Simulation summary

Q: What does SCAN give for SrPbZr2O6 [P4/mmm]?
A: The mean atomic volume is 14 A^3/atom.